CuSrF<sub>5</sub> [C2/c] by r2SCAN => CBM effective mass 3.80 mₑ
K<sub>3</sub>ReO<sub>2</sub>C<sub>4</sub>N<sub>4</sub> [P-1] by r2SCAN => mean Bader charge on potassium atoms 0.89 e, mean Bader charge on rhenium atoms 2.28 e, mean Bader charge on carbon atoms 0.74 e, mean Bader charge on oxygen atoms -1.00 e, mean Bader charge on nitrogen atoms -1.47 e
La4Ni2Pd5 [P2/m] by r2SCAN => reflectance at a wavelength of 450 nm 47 %, reflectance at a wavelength of 550 nm 47 %, reflectance at a wavelength of 633 nm 49 %, reflectance at a wavelength of 650 nm 49 %
Li3ScCd4 [P4/mmm] by r2SCAN => average atomic basin volume of lithium from Bader analysis 3.7 Å3, average atomic basin volume of scandium from Bader analysis 13.7 Å3, average atomic basin volume of cadmium from Bader analysis 31.5 Å3
Sn<sub>4</sub>PdRh<sub>3</sub>La<sub>2</sub> [P-4m2] by r2SCAN => bare conduction-electron plasma energy E<sub>p</sub> 3.99 eV, lowest bare plasma energy over all polarisations 2.50 eV, energy of the lowest plasmon mode 13.19 eV, plasmonic figure of merit −ε′/ε″ at 633 nm 0.06, opaque-surface solar absorptance α<sub>sol</sub> 42 %, visible light transmission (VLT) through a 10 nm film 37 %
GaRu<sub>8</sub>Fe<sub>4</sub>Si<sub>3</sub> [R-3m] by r2SCAN => Fe 3d partial density of states at the Fermi level per eV per Fe atom 0.36, Ru 4d partial density of states at the Fermi level per eV per Ru atom 1.02, Ga 4s partial density of states at the Fermi level per eV per Ga atom 0.019, Ga 4p partial density of states at the Fermi level per eV per Ga atom 0.071, Si 3p partial density of states at the Fermi level per eV per Si atom 0.067
Ga<sub>2</sub>Zn<sub>5</sub>Mg [Immm] by r2SCAN => absolute value of the nuclear quadrupole coupling constant of gallium 15.4 MHz, highest NQR transition frequency for Ga 8.39 MHz
TiMn6Si6 [P6/mmm] by r2SCAN => cell volume per atom 12.7 Å^3/atom
HgZnSe2 [Pmn21] by r2SCAN+rVV10 => calculated direct gap E<sub>g</sub>^dir 0.33 eV, calculated band gap including spin-orbit coupling 0.28 eV
In<sub>4</sub>Mg<sub>3</sub>La [P4/mmm] by r2SCAN => principal EFG component V<sub>zz</sub> at the In site -4.04 ×10²¹ V/m², EFG asymmetry (In) 0.93, absolute value of the nuclear quadrupole coupling constant of indium 75.4 MHz, highest NQR transition frequency for In 11.7 MHz
K<sub>6</sub>Br<sub>2</sub>Cl<sub>3</sub>F [C2/m] by r2SCAN+rVV10 shifted to the HSE06 gap => absorption threshold for vertical transitions at α = 1 μm⁻¹ 6.02 eV, calculated optical absorption onset relative to E<sub>g</sub> 0.10 eV, absorption threshold for vertical transitions at α = 10 μm⁻¹ 7.17 eV, coefficient of direct absorption for 589 nm light 0.00 per μm, ideal solar cell efficiency for a 0.5 μm thick absorber with direct absorption only 0.0 %
MgBa<sub>4</sub>SbO<sub>8</sub> [Cmmm] by r2SCAN => D(E<sub>F</sub>) 0.30 per eV per atom